Computed values

We ran a mean-field microkinetic model on r2SCAN+rVV10//rev-vdW-DF2 (worse than guessing on published processes) on thermal ALD of Ir on Ir(111) using sequential pulses of CpIr(C2H4)2, O2 and NH3 (doses: 10 Pa for 2 s then 100 Pa for 10 s then 100 Pa for 10 s, with 5 s purges) (remark: this model missed its lab check; the model has no sink for the precursor's carbon, so any that stays limits growth; self-limited growth) and found that its net per-cycle Ir growth at 300 °C is 0.54 atoms/nm² and its net per-cycle Ir growth at 400 °C is 1.9 atoms/nm².